{"formula": "clean (111) surface of copper", "case": "reaction [C6H4N3]* + Ru(tmm)(CO)3 → [C6H4N3]Ru(tmm)(CO)2* + CO (Ru(tmm)(CO)3 = tricarbonyl(trimethylenemethane)ruthenium) at a full inhibitor layer of benzotriazole (bound by benzotriazole → C6H4N3* + ½ H2; 4.7 per nm²), lateral cell area 1.48 nm², under 10 Pa of gas", "xc": "transition-state theory on r2SCAN+rVV10", "remark": "not checked against measurements; from a constrained structure, not a true saddle; the final products' energy is unknown; with estimated vibrations", "log10 of the net rate per site in s⁻¹ at 150 °C, for this reaction in the absence of competing ones": -48.7, "log10 of the net rate per site in s⁻¹ at 250 °C, for this reaction in the absence of competing ones": -39.6, "log10 of the net rate per site in s⁻¹ at 350 °C, for this reaction in the absence of competing ones": -33.4}
{"formula": "amorphous HfO2 film surface with an areal OH density of 6.7/nm²", "case": "reaction O-H* + HfCl4 → O-HfCl3* + HCl at a full inhibitor layer of butanoic acid (bound by nPrCOOH + OH* → C4H7O2* + H2O; 5.0 per nm²), lateral cell area 1.19 nm², under 10 Pa of gas", "xc": "transition-state theory on HSE06-D3(BJ)//r2SCAN+rVV10", "remark": "not checked against measurements; a lower path may exist; from a constrained structure, not a true saddle; one patch of a glass that a learned potential made; with estimated vibrations", "base-10 logarithm of the unimolecular rate constant from the adsorbed state in s⁻¹ at 250 °C": -19.3}
{"formula": "clean TiN(100) surface", "case": "reaction [C6H5S]* + Mo(CO)6 → [C6H5S]Mo(CO)5* + CO at a full inhibitor layer of benzenethiol (bound by PhSH → C6H5S* + ½ H2; 2.8 per nm²), less one molecule per cell,, lateral cell area 1.78 nm², under 10 Pa of gas", "xc": "transition-state theory on optB88-vdW//r2SCAN+rVV10", "remark": "not checked against measurements; its electronic state is in doubt; with estimated vibrations", "log10 of the net rate per site in s⁻¹ at 150 °C, for this reaction in the absence of competing ones": -4.8, "log10 of the net rate per site in s⁻¹ at 250 °C, for this reaction in the absence of competing ones": -4.3, "log10 of the net rate per site in s⁻¹ at 350 °C, for this reaction in the absence of competing ones": -3.9}
{"formula": "bare W(110)", "case": "WF6 adsorbed on a full inhibitor layer of aniline (bound by aniline → C6H6N* + ½ H2; 2.7 per nm²), less one molecule per cell,, 1.48 nm² cell", "xc": "transition-state theory on r2SCAN+rVV10", "remark": "not checked against measurements; with estimated vibrations", "molecular desorption activation energy from the local Arrhenius slope at 400 °C [eV]": 3.36, "log10 A (s⁻¹), molecular desorption, 400 °C": 17.7, "decadic logarithm of the molecular desorption rate constant in s⁻¹ at 250 °C": -14.7, "decadic logarithm of the molecular desorption rate constant in s⁻¹ at 400 °C": -7.5, "decadic logarithm of the molecular desorption rate constant in s⁻¹ at 550 °C": -2.9}
{"formula": "amorphous SiO2 film surface with an areal OH density of 4.1/nm²", "case": "reaction O-H* + CoCp(CO)2 → O-Co(CO)2* + CpH (CoCp(CO)2 = dicarbonyl(cyclopentadienyl)cobalt) at a full inhibitor layer of bis(dimethylamino)dimethylsilane (bound by SiMe2(NMe2)2 + H* → SiC4H12N* + C2H7N; 2.1 per nm²), 1.45 nm² surface unit cell", "xc": "optB88-vdW//r2SCAN+rVV10", "remark": "not checked against measurements; one patch of a glass that a learned potential made; the slab has a lower form", "ΔE‡ relative to the separated reactants [eV]": 1.32, "energy barrier with respect to the adsorbed state [eV]": 2.17, "ΔE_TS = E_TS(with inhibitor) − E_TS(without inhibitor), best site on each surface [eV]": 0.52, "ΔE_r for forming the adsorbed products from the non-interacting reactants [eV]": 0.52, "overall reaction energy, separated reactants to separated products [eV]": 1.60}
{"formula": "clean (0001) surface of ruthenium", "case": "reaction [C7H7N]H* + Ru(EtCp)2 → [C7H7N]Ru(EtCp)* + EtCpH (Ru(EtCp)2 = bis(ethylcyclopentadienyl)ruthenium) at a full inhibitor layer of p-toluidine (bound by toluidine → C7H8N* + ½ H2; 1.9 per nm²), lateral cell area 1.57 nm², under 10 Pa of gas", "xc": "transition-state theory on rev-vdW-DF2//r2SCAN+rVV10", "remark": "not checked against measurements; with estimated vibrations", "log10 of the net rate per site in s⁻¹ at 150 °C, for this reaction in the absence of competing ones": -24.4, "log10 of the net rate per site in s⁻¹ at 250 °C, for this reaction in the absence of competing ones": -20.1, "log10 of the net rate per site in s⁻¹ at 350 °C, for this reaction in the absence of competing ones": -17.1}